formula & space group & case & functional & remark & result \\
\hline
Sn$_4$AgPd$_3$Ca$_2$ & P$\bar{4}$m2 & on the lattice of Ca2Pd3AgGa4 & r²SCAN & - & mean nearest-neighbour (NN) spacing 2.652 Å; average distance from the Sn site to its first coordination shell 2.564 Å \\
BiGaNa & C2/m & +3.6% shear strain between [100] and [010] & r²SCAN & doubtful: the cell may not be fully relaxed & mean nearest-neighbour (NN) spacing 2.823 Å; shortest center-to-vertex distance in the Bi coordination polyhedron 2.822 Å; longest Bi–X distance (X = first-shell neighbor) 3.279 Å \\
C$_{22}$H$_{14}$N$_2$O$_2$S & C2/c & +1.6% biaxial strain in the (100) plane, other dimensions held & r2SCAN+D3(BJ) & - & mean nearest-neighbour (NN) spacing 1.175 Å; shortest center-to-vertex distance in the O coordination polyhedron 1.434 Å; longest O–X distance (X = first-shell neighbor) 1.434 Å \\
Sr4Ag3Ga & Pmm2 & on the lattice of Sr4Zn3Ga & r²SCAN & - & mean nearest-neighbour (NN) spacing 2.977 Å; avg. NN distance at the Ag site (2 neighbors) 2.704 Å \\